DFT results

r2SCAN+U run on CoTiO3 in R-3 finished: elastic modulus c15 = 2.1 GPa
r2SCAN+rVV10 run on Y6Bi3TeSe2 in C2/m, monoclinic finished: elastic modulus c46 = 22.8 GPa
r2SCAN meta-GGA run on HfZr2Ni4Sb4 in I-42m, tetragonal finished: elastic modulus c11 = 223 GPa, elastic modulus c12 = 68.6 GPa, elastic modulus c13 = 67.7 GPa, elastic modulus c33 = 215 GPa, elastic modulus c44 = 63.4 GPa, elastic modulus c66 = 69.9 GPa
r2SCAN meta-GGA run on Zr4VN4 in I4/m finished: elastic modulus c11 = 362 GPa, elastic modulus c12 = 130 GPa, elastic modulus c13 = 83.6 GPa, elastic modulus c33 = 470 GPa, elastic modulus c44 = 118 GPa, elastic modulus c66 = 134 GPa
r2SCAN+U run on CePO4 in P21/c finished: elastic modulus c11 = 256 GPa, elastic modulus c12 = 74.2 GPa, elastic modulus c13 = 72.8 GPa, elastic modulus c22 = 210 GPa, elastic modulus c23 = 74.3 GPa, elastic modulus c33 = 186 GPa
r2SCAN meta-GGA run on Hg6Si2O7 in C2/m, monoclinic finished: elastic modulus c44 = 17.8 GPa, elastic modulus c55 = 43.7 GPa, elastic modulus c66 = 21.8 GPa, elastic modulus c15 = 76.2 GPa, elastic modulus c25 = 8.9 GPa, elastic modulus c35 = 25.3 GPa
r2SCAN meta-GGA run on YFeC2 in Cc, monoclinic finished: elastic modulus c11 = 271 GPa, elastic modulus c12 = 107 GPa, elastic modulus c13 = 79.0 GPa, elastic modulus c22 = 277 GPa, elastic modulus c23 = 80.6 GPa, elastic modulus c33 = 385 GPa
r2SCAN meta-GGA run on Hg4SiS6 in Cc, monoclinic finished: elastic modulus c44 = 18.6 GPa, elastic modulus c55 = 16.4 GPa, elastic modulus c66 = 17.1 GPa, elastic modulus c15 = 1.6 GPa, elastic modulus c25 = 0.9 GPa, elastic modulus c35 = 4.8 GPa